r2SCAN on r2SCAN+rVV10 geometries run on Ir(111), with a quarter layer of O in fcc hollows (2×2), surface Ir atom (bonded to O and 9 Ir, and to Cl of the adsorbate; 1.1 Å below the adsorbate-free surface's top heavy atom) beside intact adsorbed MoOCl4, coverage 0.98 per nm² (remark: at best metastable, as a reacted form is lower) finished: ground-state Bader charge of Ir = 0.34 e, q_Bader(Ir) with the core hole (hole charge included) = 0.16 e
DFT (r2SCAN) run on WSi₂ (tungsten disilicide) (I4/mmm), iridium substitutional on tungsten finished: Ir Bader charge = -1.24 e, atomic magnetic moment of iridium = 0 μ_B, relaxation volume ΔV_rel = -0.4 Å³, minimum Ir-Si distance = 2.64 Å, minimum Ir-W distance = 3.20 Å
DFT (r2SCAN) run on Ta (tantalum) (Im3̄m), vacancy-mediated migration of iridium, on the Ta sublattice, in a pair with one Ta vacancy finished: net atomic charge of Ir from Bader analysis, lowest-energy state = -2.08 e, local magnetic moment on Ir in the most stable configuration = 0 μ_B, ground-state relaxation volume = -13.2 Å³, closest Ir-Ta contact in the lowest-energy structure = 2.80 Å